Relaxed structures from a DFT study of Zn on Ga's site in GaAs (F-43m)

They can include metastable forms and reference structures, such as a clean host or a free molecule. Learned potentials proposed many of the starting structures, and made any amorphous part.

A periodic cell (As128Ga127Zn, charge -1), relaxed in HSE06:
256
Lattice="-11.3671 11.3671 11.3671 11.3671 -11.3671 11.3671 11.3671 11.3671 -11.3671" pbc="T T T"
Ga 11.371 8.528 -8.528
Ga 8.527 11.364 -8.522
As 7.108 7.101 -7.101
As 12.787 7.111 -7.111
As 9.947 9.943 -7.102
As 7.108 12.787 -7.1
Ga 5.693 5.675 -5.675
Ga 11.397 5.673 -5.673
Ga 8.533 8.515 -5.675
Ga 5.686 11.364 -5.681
As 7.117 4.26 -4.26
As 12.782 4.257 -4.257
As 18.466 4.262 -4.262
As 4.265 7.102 -4.262
As 9.948 7.091 -4.26
As 7.106 9.943 -4.262
As 12.787 9.942 -4.262
As 4.262 12.788 -4.263
Ga 14.197 5.673 -2.872
Ga 5.696 2.842 -2.842
Zn 11.367 2.842 -2.842
Ga 17.037 2.842 -2.842
Ga 2.845 5.683 -2.84
Ga 8.536 5.673 -2.811
Ga 5.68 8.528 -2.837
Ga 11.367 8.512 -2.842
Ga 2.839 11.369 -2.841
Ga 8.526 11.363 -2.84
Ga 5.683 14.209 -2.842
As 1.422 1.422 -1.422
As 7.117 1.423 -1.423
As 12.782 1.426 -1.427
As 18.466 1.421 -1.421
As 4.267 4.262 -1.421
As 9.951 4.257 -1.427
As 15.616 4.26 -1.423
As 1.421 7.104 -1.42
As 7.097 7.111 -1.421
As 12.785 7.091 -1.423
As 9.946 9.942 -1.421
As 4.258 9.95 -1.42
As 1.419 12.789 -1.419
As 7.104 12.787 -1.421
As 4.262 15.63 -1.42
As 1.421 18.471 -1.42
Ga 0 0.002 -0.002
Ga 5.693 0.009 -0.008
Ga 11.397 0.011 -0.011
Ga 17.048 -0.003 0.004
Ga 2.845 2.844 -0.001
Ga 14.197 2.811 -0.011
Ga 19.888 2.84 -0.001
Ga 8.535 2.872 -0.011
Ga 5.685 5.687 0.004
Ga 11.336 5.673 -0.011
Ga 17.04 5.675 -0.008
Ga 2.839 8.528 0.003
Ga 8.521 8.523 0.004
Ga 14.2 8.515 -0.008
Ga -0.003 11.368 0.004
Ga 5.68 11.369 0.003
Ga 11.364 11.363 -0.001
Ga 2.84 14.211 0.004
Ga 0.002 17.05 0.004
As 1.421 -1.417 1.417
As 7.108 -1.417 1.417
As 12.787 -1.428 1.428
As 18.473 -1.423 1.423
As -1.422 1.421 1.421
As 4.265 1.422 1.419
As 9.948 1.423 1.408
As 15.636 1.421 1.428
As 1.421 4.263 1.421
As 7.097 4.263 1.428
As 12.785 4.26 1.408
As 18.468 4.262 1.419
As 4.26 7.107 1.423
As 9.946 7.111 1.428
As 15.626 7.101 1.417
As 1.419 9.948 1.424
As 7.102 9.949 1.423
As 12.787 9.943 1.419
As -1.421 12.788 1.426
As 4.26 12.789 1.424
As 1.42 15.629 1.426
As -1.42 18.47 1.424
Ga 5.688 -2.837 2.837
Ga 11.371 -2.844 2.845
Ga 17.055 -2.846 2.846
Ga 2.844 0.002 2.839
Ga 8.533 0.009 2.831
Ga 14.212 -0.003 2.84
Ga -0.001 2.842 2.842
Ga 5.68 2.846 2.845
Ga 11.367 2.842 2.829
Ga 17.053 2.837 2.844
Ga 2.839 5.687 2.845
Ga 8.521 5.687 2.84
Ga 14.2 5.675 2.831
Ga -0.005 8.523 2.839
Ga 5.679 8.53 2.846
Ga 11.362 8.528 2.844
Ga -2.846 11.364 2.844
Ga 8.522 11.369 2.845
Ga 5.686 14.213 2.839
Ga 2.845 17.054 2.844
Ga 2.833 11.376 2.852
Ga -0.001 14.209 2.855
Ga -2.834 17.042 2.852
As 7.106 -4.26 4.26
As 12.789 -4.267 4.267
As 4.264 -1.418 4.26
As 9.947 -1.419 4.26
As 15.632 -1.423 4.265
As 1.421 1.42 4.263
As 7.106 1.422 4.26
As 12.787 1.421 4.258
As -1.422 4.263 4.263
As 4.258 4.264 4.267
As 9.946 4.262 4.258
As 15.627 4.262 4.26
As 1.419 7.108 4.265
As 7.102 7.107 4.265
As 12.787 7.102 4.26
As -1.421 9.94 4.256
As 4.258 9.95 4.266
As 9.945 9.95 4.267
As 1.418 12.79 4.276
As 7.101 12.789 4.265
As -1.419 15.627 4.276
As 4.269 15.63 4.256
Ga 5.681 -5.68 5.68
Ga 11.368 -5.686 5.686
Ga 2.845 -2.844 5.68
Ga 8.527 -2.839 5.681
Ga 14.211 -2.845 5.686
Ga 0.002 -0.004 5.685
Ga 5.686 0.002 5.681
Ga 11.369 0.001 5.68
Ga -2.84 2.841 5.686
Ga 2.839 2.843 5.686
Ga 8.526 2.844 5.68
Ga 14.207 2.84 5.68
Ga -0.003 5.687 5.685
Ga 5.68 5.687 5.686
Ga 11.364 5.683 5.68
Ga 17.047 5.681 5.681
Ga -2.846 8.527 5.68
Ga 2.833 8.536 5.692
Ga 8.522 8.528 5.686
Ga 14.206 8.522 5.681
Ga -5.682 11.364 5.68
Ga -0.031 11.378 5.694
Ga 5.673 11.376 5.692
Ga -2.831 14.179 5.694
Ga 2.83 14.239 5.694
As 12.789 -7.106 7.106
As 4.269 -4.256 7.105
As 9.945 -4.263 7.104
As 7.108 -1.417 7.103
As 12.788 -1.421 7.104
As -1.42 1.419 7.106
As 4.262 1.42 7.104
As 9.947 1.422 7.103
As -4.263 4.263 7.104
As 1.419 4.265 7.106
As 7.104 4.263 7.104
As 12.786 4.261 7.102
As -1.421 7.109 7.105
As 4.26 7.108 7.105
As 9.945 7.104 7.104
As 15.625 7.101 7.103
As -4.27 9.94 7.105
As 7.101 9.948 7.105
As 1.418 9.96 7.107
As -7.1 12.788 7.105
As -1.416 12.794 7.11
As 4.249 12.79 7.107
Ga 11.367 -8.525 8.525
Ga 8.521 -5.684 8.523
Ga 5.686 -2.839 8.521
Ga 11.367 -2.842 8.525
Ga 2.84 -0.004 8.523
Ga 8.527 0.002 8.525
Ga 0 2.842 8.525
Ga 5.683 2.842 8.525
Ga 11.367 2.842 8.525
Ga -2.841 5.687 8.523
Ga 2.84 5.687 8.528
Ga 8.527 5.681 8.526
Ga 14.206 5.681 8.524
Ga -5.687 8.523 8.521
Ga -0.001 8.538 8.525
Ga 5.686 8.523 8.53
Ga 11.367 8.525 8.525
Ga -8.522 11.368 8.523
Ga -2.832 11.378 8.495
Ga 8.521 11.368 8.527
Ga 2.83 11.378 8.556
As 9.944 -7.106 9.945
As 7.101 -4.265 9.945
As 4.26 -1.424 9.945
As 9.945 -1.421 9.947
As 1.419 1.419 9.945
As 7.104 1.421 9.947
As -1.42 4.265 9.945
As 4.262 4.263 9.947
As 9.947 4.261 9.948
As -4.261 7.108 9.945
As 1.42 7.109 9.946
As 7.108 7.101 9.947
As -7.102 9.948 9.945
As 4.269 9.94 9.946
As 9.945 9.946 9.947
As -1.419 9.96 9.944
Ga 11.366 -5.686 11.365
Ga 8.522 -2.845 11.365
Ga 5.68 -0.003 11.365
Ga -2.84 2.843 11.365
Ga 2.839 2.841 11.365
Ga 8.526 2.84 11.371
Ga -5.681 5.687 11.365
Ga 0.002 5.687 11.366
Ga 5.686 5.681 11.37
Ga -8.523 8.528 11.365
Ga -2.834 8.536 11.359
Ga 2.845 8.527 11.371
Ga 8.527 8.522 11.37
As 9.945 -4.267 12.784
As 7.102 -1.423 12.786
As -1.422 1.42 12.788
As 4.258 1.42 12.784
As -4.259 4.264 12.784
As 1.421 4.263 12.788
As 7.106 4.262 12.791
As -7.103 7.107 12.786
As -1.42 7.108 12.786
As 4.265 7.102 12.79
Ga 8.522 -5.686 14.206
Ga 5.679 -2.846 14.204
Ga 2.839 -0.003 14.206
Ga 0 2.842 14.209
Ga 5.68 2.837 14.206
Ga -2.84 5.687 14.206
Ga 2.844 5.681 14.212
As 7.102 -4.265 15.627
As 4.26 -1.423 15.627
As 1.421 1.421 15.63
As 7.097 1.421 15.623
As -1.422 4.263 15.63
As 4.265 4.262 15.632
Ga -0.001 0.002 17.053
Ga -2.846 2.844 17.052
Ga 2.845 2.84 17.052
As 1.421 -1.421 18.471
As -1.423 1.422 18.473

A periodic cell (As128Ga127Zn, charge -1), relaxed in DD-r2SCAN (8.6% exact exchange):
256
Lattice="-11.3151 11.3151 11.3151 11.3151 -11.3151 11.3151 11.3151 11.3151 -11.3151" pbc="T T T"
Ga 11.319 8.488 -8.488
Ga 8.488 11.312 -8.483
As 7.075 7.068 -7.068
As 12.728 7.078 -7.078
As 9.901 9.897 -7.07
As 7.075 12.728 -7.068
Ga 5.66 11.312 -5.655
Ga 11.316 11.311 -5.656
Ga 5.667 5.649 -5.649
Ga 11.344 5.646 -5.645
Ga 8.494 8.476 -5.649
As 7.085 4.241 -4.241
As 12.72 4.235 -4.235
As 18.382 4.243 -4.243
As 4.246 7.07 -4.242
As 9.902 7.059 -4.241
As 7.073 9.897 -4.242
As 12.729 9.896 -4.243
As 4.242 12.729 -4.243
Ga 14.131 5.646 -2.858
Ga 5.67 2.829 -2.829
Zn 11.314 2.829 -2.829
Ga 16.959 2.829 -2.829
Ga 8.497 5.646 -2.799
Ga 2.832 5.657 -2.826
Ga 5.655 8.488 -2.824
Ga 11.314 8.473 -2.829
Ga 2.826 11.317 -2.828
Ga 8.486 11.311 -2.827
Ga 5.657 14.144 -2.829
As 1.416 1.416 -1.415
As 7.084 1.417 -1.417
As 12.72 1.423 -1.422
As 18.382 1.415 -1.414
As 4.247 4.243 -1.414
As 9.908 4.235 -1.422
As 15.544 4.241 -1.417
As 1.414 7.072 -1.414
As 7.065 7.078 -1.414
As 12.726 7.059 -1.417
As 4.239 9.904 -1.413
As 9.9 9.896 -1.414
As 1.412 12.731 -1.412
As 7.071 12.729 -1.414
As 4.242 15.558 -1.414
As 1.414 18.387 -1.414
Ga 0 0.002 -0.002
Ga 5.667 0.008 -0.008
Ga 11.344 0.012 -0.012
Ga 16.97 -0.003 0.004
Ga 2.832 2.831 -0.001
Ga 14.131 2.799 -0.012
Ga 19.797 2.827 -0.001
Ga 8.497 2.858 -0.012
Ga 11.285 5.646 -0.012
Ga 16.961 5.649 -0.008
Ga 5.659 5.661 0.004
Ga 2.826 8.489 0.003
Ga 8.482 8.484 0.004
Ga 14.135 8.476 -0.008
Ga -0.003 11.316 0.004
Ga 5.654 11.317 0.003
Ga 11.312 11.311 -0.001
Ga 2.827 14.146 0.004
Ga 0.001 16.972 0.004
As 1.415 -1.411 1.411
As 7.075 -1.411 1.411
As 12.728 -1.42 1.421
As 18.389 -1.417 1.417
As -1.416 1.414 1.415
As 4.246 1.415 1.413
As 9.902 1.417 1.401
As 15.563 1.415 1.42
As 1.414 4.243 1.415
As 7.065 4.243 1.42
As 12.726 4.241 1.401
As 18.383 4.242 1.413
As 4.24 7.074 1.417
As 9.9 7.078 1.42
As 15.554 7.068 1.411
As 1.413 9.903 1.418
As 7.069 9.903 1.417
As 12.728 9.897 1.413
As -1.415 12.73 1.419
As 4.241 12.73 1.418
As 1.413 15.558 1.419
As -1.414 18.385 1.418
Ga 5.661 -2.824 2.825
Ga 11.319 -2.831 2.831
Ga 16.976 -2.833 2.833
Ga 2.831 0.002 2.826
Ga 8.494 0.009 2.819
Ga 14.146 -0.003 2.827
Ga -0.001 2.829 2.829
Ga 5.655 2.833 2.831
Ga 11.314 2.829 2.816
Ga 16.974 2.824 2.831
Ga 14.135 5.649 2.819
Ga 2.826 5.661 2.832
Ga 8.482 5.661 2.827
Ga -0.005 8.484 2.827
Ga 5.652 8.491 2.833
Ga 11.31 8.488 2.831
Ga -2.833 11.312 2.831
Ga 2.82 11.324 2.839
Ga 8.483 11.317 2.832
Ga -0.001 14.144 2.842
Ga 5.659 14.148 2.827
Ga -2.821 16.964 2.839
Ga 2.831 16.976 2.831
As 7.073 -4.241 4.241
As 12.73 -4.247 4.247
As 4.245 -1.412 4.241
As 9.901 -1.412 4.24
As 15.56 -1.417 4.246
As 1.414 1.414 4.243
As 7.073 1.415 4.24
As 12.728 1.415 4.239
As -1.415 4.244 4.243
As 4.239 4.244 4.247
As 9.9 4.243 4.239
As 15.556 4.242 4.24
As 1.413 7.075 4.245
As 7.069 7.074 4.246
As 12.728 7.07 4.24
As -1.415 9.895 4.238
As 4.239 9.904 4.247
As 9.899 9.904 4.247
As 7.068 12.73 4.245
As 4.248 15.558 4.237
As 1.411 12.732 4.257
As -1.413 15.556 4.257
Ga 5.655 -5.654 5.654
Ga 11.315 -5.66 5.66
Ga 2.831 -2.831 5.654
Ga 8.488 -2.826 5.655
Ga 14.146 -2.832 5.66
Ga 5.66 0.002 5.655
Ga 11.316 0.001 5.654
Ga -2.827 2.828 5.66
Ga 2.826 2.83 5.66
Ga 8.486 2.831 5.654
Ga 14.142 2.827 5.654
Ga -0.003 5.661 5.659
Ga 5.654 5.661 5.66
Ga 11.312 5.657 5.654
Ga 16.969 5.655 5.655
Ga -2.833 8.488 5.654
Ga 2.82 8.497 5.666
Ga 8.483 8.489 5.66
Ga 14.141 8.483 5.655
Ga -5.656 11.312 5.654
Ga -0.03 11.327 5.67
Ga 5.646 11.324 5.666
Ga -2.818 14.114 5.67
Ga 8.482 14.146 5.659
Ga 2.816 14.174 5.67
As 12.731 -7.073 7.073
As 4.248 -4.237 7.072
As 9.899 -4.243 7.072
As 7.075 -1.411 7.071
As 12.729 -1.414 7.072
As -1.414 1.412 7.073
As 4.242 1.414 7.072
As 9.901 1.416 7.07
As -4.244 4.244 7.072
As 1.412 4.245 7.074
As 7.071 4.243 7.072
As 12.727 4.242 7.07
As -1.415 7.077 7.072
As 4.241 7.075 7.073
As 9.9 7.072 7.072
As 15.554 7.068 7.071
As -4.25 9.895 7.072
As 1.411 9.914 7.075
As 7.068 9.903 7.073
As -7.068 12.73 7.072
As -1.407 12.738 7.081
As 4.229 12.732 7.075
Ga 11.314 -8.486 8.487
Ga 8.482 -5.658 8.485
Ga 5.659 -2.827 8.482
Ga 11.314 -2.829 8.487
Ga 2.827 -0.004 8.484
Ga 8.488 0.002 8.486
Ga -0.001 2.829 8.487
Ga 5.657 2.829 8.487
Ga 11.314 2.829 8.487
Ga -2.829 5.661 8.484
Ga 2.827 5.661 8.489
Ga 8.488 5.655 8.488
Ga 14.141 5.655 8.486
Ga -5.66 8.484 8.482
Ga -0.001 8.499 8.487
Ga 5.659 8.484 8.491
Ga 11.314 8.486 8.487
Ga -8.483 11.316 8.484
Ga -2.818 11.327 8.457
Ga 2.816 11.327 8.516
Ga 8.482 11.316 8.489
As 9.898 -7.073 9.9
As 7.068 -4.245 9.9
As 4.24 -1.418 9.9
As 9.9 -1.414 9.902
As 1.412 1.412 9.9
As 7.071 1.414 9.902
As -1.414 4.245 9.9
As 4.242 4.244 9.901
As 9.901 4.242 9.903
As -4.242 7.075 9.9
As 1.413 7.077 9.901
As 7.075 7.068 9.902
As -7.069 9.903 9.9
As -1.413 9.914 9.899
As 4.248 9.895 9.901
As 9.899 9.901 9.901
Ga 11.313 -5.66 11.313
Ga 8.482 -2.832 11.313
Ga 5.654 -0.003 11.313
Ga -2.827 2.83 11.313
Ga 2.826 2.828 11.313
Ga 8.486 2.827 11.319
Ga -5.655 5.661 11.313
Ga 0.001 5.661 11.314
Ga 5.66 5.655 11.318
Ga -8.484 8.489 11.313
Ga -2.821 8.497 11.307
Ga 2.831 8.488 11.319
Ga 8.488 8.483 11.318
As 9.899 -4.247 12.726
As 7.069 -1.417 12.727
As -1.415 1.414 12.73
As 4.239 1.413 12.726
As -4.24 4.244 12.726
As 1.414 4.244 12.73
As 7.073 4.242 12.733
As -7.07 7.074 12.727
As -1.414 7.075 12.728
As 4.245 7.07 12.732
Ga 8.482 -5.66 14.141
Ga 5.652 -2.833 14.14
Ga 2.826 -0.003 14.141
Ga -0.001 2.829 14.144
Ga 5.655 2.824 14.142
Ga -2.827 5.661 14.141
Ga 2.831 5.655 14.147
As 7.069 -4.245 15.556
As 4.24 -1.417 15.556
As 1.414 1.414 15.558
As 7.065 1.415 15.553
As -1.416 4.243 15.558
As 4.246 4.242 15.56
Ga -0.002 0.002 16.975
Ga 2.832 2.827 16.974
As 1.414 -1.414 18.387
As -1.417 1.416 18.389

A periodic cell (As128Ga127Zn, charge -1), relaxed in r2SCAN:
256
Lattice="-11.3357 11.3357 11.3357 11.3357 -11.3357 11.3357 11.3357 11.3357 -11.3357" pbc="T T T"
Ga 11.339 8.503 -8.503
Ga 8.502 11.333 -8.499
As 7.087 7.082 -7.081
As 12.75 7.089 -7.09
As 9.918 9.915 -7.083
As 7.086 12.752 -7.081
Ga 5.677 5.659 -5.659
Ga 11.364 5.655 -5.655
Ga 8.509 8.491 -5.659
Ga 5.669 11.333 -5.665
Ga 11.336 11.332 -5.667
As 18.415 4.25 -4.251
As 12.75 9.914 -4.251
As 4.249 12.752 -4.251
As 7.097 4.248 -4.248
As 12.74 4.239 -4.239
As 4.253 7.083 -4.249
As 9.919 7.071 -4.248
As 7.085 9.916 -4.249
Ga 14.156 5.655 -2.864
Ga 5.68 2.834 -2.833
Zn 11.334 2.834 -2.832
Ga 16.989 2.834 -2.834
Ga 2.837 5.667 -2.831
Ga 8.513 5.655 -2.803
Ga 5.665 8.503 -2.829
Ga 11.334 8.489 -2.834
Ga 2.83 11.337 -2.832
Ga 8.502 11.332 -2.832
Ga 5.667 14.17 -2.834
As 1.418 1.418 -1.418
As 7.097 1.419 -1.418
As 12.74 1.427 -1.426
As 18.414 1.417 -1.418
As 9.927 4.24 -1.426
As 15.571 4.248 -1.42
As 4.254 4.25 -1.417
As 1.416 7.084 -1.416
As 7.078 7.09 -1.416
As 12.749 7.071 -1.419
As 4.246 9.922 -1.415
As 9.918 9.914 -1.417
As 1.414 12.754 -1.414
As 7.084 12.752 -1.417
As 4.25 15.586 -1.416
As 1.416 18.42 -1.416
Ga 5.677 0.008 -0.008
Ga 11.364 0.012 -0.011
Ga 17 -0.003 0.004
Ga 2.836 2.835 -0.001
Ga 14.155 2.804 -0.012
Ga 19.832 2.832 -0.002
Ga 8.512 2.864 -0.011
Ga 5.669 5.671 0.004
Ga 11.305 5.656 -0.012
Ga 16.992 5.659 -0.009
Ga 2.831 8.504 0.004
Ga 8.497 8.5 0.004
Ga 14.16 8.491 -0.009
Ga -0.003 11.336 0.005
Ga 5.664 11.338 0.003
Ga 11.333 11.333 -0.001
Ga 2.832 14.171 0.005
Ga 0.001 17.002 0.005
As 1.416 -1.414 1.414
As 7.086 -1.413 1.415
As 12.75 -1.422 1.424
As 18.421 -1.419 1.42
As 4.253 1.417 1.416
As 9.919 1.42 1.405
As 15.59 1.417 1.423
As 21.252 1.416 1.417
As 12.748 4.248 1.404
As 18.416 4.25 1.414
As 1.416 4.251 1.417
As 7.078 4.251 1.424
As 4.248 7.086 1.42
As 9.918 7.09 1.423
As 15.582 7.082 1.413
As 1.416 9.92 1.421
As 7.082 9.921 1.42
As 12.751 9.916 1.415
As -1.417 12.753 1.423
As 4.248 12.753 1.421
As 1.415 15.585 1.422
As -1.418 18.418 1.421
Ga 5.67 -2.83 2.83
Ga 11.338 -2.835 2.837
Ga 17.006 -2.838 2.839
Ga 2.835 0.002 2.832
Ga 8.508 0.009 2.825
Ga 14.171 -0.003 2.833
Ga -0.002 2.833 2.834
Ga 5.664 2.838 2.837
Ga 11.334 2.834 2.822
Ga 17.004 2.83 2.836
Ga 2.831 5.67 2.837
Ga 8.498 5.671 2.833
Ga 14.16 5.66 2.823
Ga -0.005 8.499 2.832
Ga 5.663 8.506 2.839
Ga 11.331 8.504 2.836
Ga -2.838 11.332 2.837
Ga 2.825 11.344 2.845
Ga 8.498 11.338 2.837
Ga -0.001 14.169 2.848
Ga 5.669 14.174 2.832
Ga -2.826 16.995 2.846
Ga 2.836 17.006 2.837
As 7.085 -4.249 4.249
As 4.251 -1.415 4.249
As 9.917 -1.414 4.249
As 7.085 1.418 4.249
As 12.75 1.418 4.248
As 15.583 4.25 4.247
As 9.917 4.251 4.248
As 12.751 7.083 4.248
As -1.417 9.913 4.246
As 4.255 15.586 4.246
As 12.752 -4.253 4.255
As 15.587 -1.419 4.254
As 1.415 1.416 4.251
As -1.419 4.252 4.25
As 4.246 4.252 4.255
As 1.416 7.088 4.253
As 7.082 7.087 4.254
As 4.247 9.922 4.255
As 9.917 9.922 4.254
As 1.414 12.754 4.266
As 7.081 12.753 4.253
As -1.416 15.583 4.266
Ga 5.664 -5.665 5.665
Ga 11.335 -5.67 5.67
Ga 2.835 -2.836 5.664
Ga 8.502 -2.831 5.666
Ga 14.171 -2.837 5.671
Ga 5.668 0.002 5.666
Ga 11.336 0.002 5.665
Ga -2.833 2.833 5.669
Ga 2.83 2.835 5.67
Ga 8.501 2.836 5.665
Ga 14.167 2.832 5.665
Ga -0.004 5.672 5.669
Ga 5.664 5.671 5.671
Ga 11.333 5.667 5.665
Ga 16.999 5.665 5.664
Ga -2.838 8.504 5.665
Ga 2.825 8.512 5.677
Ga 8.498 8.505 5.671
Ga 14.167 8.499 5.664
Ga -5.666 11.332 5.665
Ga -0.03 11.347 5.681
Ga 5.657 11.344 5.677
Ga -2.822 14.139 5.682
Ga 2.821 14.199 5.681
Ga 8.497 14.172 5.668
As 12.753 -7.086 7.086
As 9.917 -4.25 7.085
As 4.254 -4.245 7.085
As 7.086 -1.413 7.084
As 12.751 -1.417 7.085
As -1.417 1.416 7.086
As 4.249 1.417 7.085
As 9.918 1.419 7.084
As 12.75 4.25 7.084
As -4.252 4.251 7.084
As 1.414 4.254 7.086
As 7.083 4.251 7.086
As -1.418 7.09 7.085
As 4.248 7.088 7.087
As 9.917 7.084 7.085
As 15.582 7.081 7.084
As -4.257 9.913 7.085
As 1.414 9.932 7.088
As 7.081 9.92 7.086
As -7.081 12.753 7.085
As -1.407 12.763 7.097
As 4.236 12.754 7.088
Ga 11.335 -8.502 8.501
Ga 8.497 -5.669 8.499
Ga 5.668 -2.832 8.497
Ga 11.334 -2.834 8.503
Ga 2.831 -0.003 8.5
Ga 8.502 0.003 8.502
Ga -0.002 2.835 8.501
Ga 5.666 2.834 8.503
Ga 11.334 2.834 8.503
Ga -2.834 5.672 8.5
Ga 2.832 5.672 8.505
Ga 8.502 5.666 8.504
Ga 14.167 5.666 8.501
Ga -5.671 8.5 8.497
Ga -0.001 8.515 8.502
Ga 5.669 8.5 8.507
Ga 11.334 8.502 8.502
Ga -8.499 11.336 8.499
Ga -2.823 11.348 8.473
Ga 2.82 11.348 8.532
Ga 8.497 11.336 8.504
As 9.916 -7.086 9.917
As 7.08 -4.253 9.917
As 4.247 -1.42 9.918
As 9.917 -1.417 9.92
As 1.414 1.416 9.917
As 7.083 1.417 9.921
As 9.918 4.249 9.922
As -1.417 4.254 9.917
As 4.25 4.252 9.92
As -4.25 7.088 9.918
As 1.416 7.09 9.919
As 7.087 7.081 9.921
As -7.083 9.92 9.918
As -1.416 9.932 9.917
As 4.255 9.914 9.919
As 9.917 9.918 9.919
Ga 11.335 -11.334 11.333
Ga 11.333 -5.671 11.334
Ga 8.497 -2.837 11.333
Ga 5.664 -0.003 11.334
Ga -2.833 2.835 11.333
Ga 2.831 2.834 11.334
Ga 8.501 2.832 11.341
Ga -5.666 5.671 11.334
Ga 0.001 5.673 11.335
Ga 5.669 5.666 11.34
Ga -8.5 8.504 11.334
Ga -2.827 8.513 11.328
Ga 2.836 8.505 11.34
Ga 8.503 8.499 11.34
As 9.917 -4.255 12.749
As 4.247 1.417 12.75
As -4.248 4.252 12.749
As 7.082 -1.419 12.75
As -1.418 1.417 12.752
As 1.416 4.253 12.753
As 7.085 4.25 12.757
As -7.084 7.086 12.751
As -1.418 7.089 12.751
As 4.251 7.084 12.756
Ga 8.497 -5.67 14.166
Ga 5.662 -2.838 14.165
Ga 2.831 -0.003 14.166
Ga -0.001 2.834 14.169
Ga 5.665 2.83 14.169
Ga -2.833 5.671 14.167
Ga 2.835 5.666 14.174
As 7.081 -4.253 15.584
As 4.248 -1.419 15.584
As 1.417 1.417 15.586
As 7.079 1.417 15.582
As -1.419 4.252 15.586
As 4.253 4.25 15.589
Ga -0.002 0.002 17.005
Ga 2.837 2.832 17.005
As 1.417 -1.417 18.42
As -1.42 1.418 18.421
